{"formula": "missing O atom near the interface of SiO2 with 4H-SiC(11-20)", "case": "within a-SiO2, 0.6 Å beyond interface 1, first shell of 2 Si", "xc": "HSE06", "remark": "one site in one model; this method missed its lab check", "(+2/+1) charge transition level above the VBM of 4H-SiC [eV]": 0.00, "+2/+1 defect level measured down from the conduction-band bottom of 4H-SiC [eV]": 3.13, "Fermi level above the amorphous SiO2 VBM at which charge states +2 and +1 have equal formation energy [eV]": 2.39, "trap depth below the conduction band of amorphous SiO2, +2/+1 transition [eV]": 5.08, "(+1/0) charge transition level above the VBM of 4H-SiC [eV]": 0.13, "+1/0 defect level measured down from the conduction-band bottom of 4H-SiC [eV]": 3.00}
{"formula": "missing O atom near the interface of Al2O3 with 4H-SiC(0001)", "case": "depth 4.8 Å in a-Al2O3 from interface 1 with the Si face (0001) of 4H-SiC, site with 4 Al neighbours", "xc": "HSE06", "remark": "one site in one model; a lower structure may be missing; this method missed its lab check", "(+2/0) charge transition level above the VBM of 4H-SiC [eV]": 1.63, "+2/0 defect level measured down from the conduction-band bottom of 4H-SiC [eV]": 1.51, "Fermi level above the amorphous Al2O3 VBM at which charge states +2 and 0 have equal formation energy [eV]": 3.68, "trap depth below the conduction band of amorphous Al2O3, +2/0 transition [eV]": 1.75}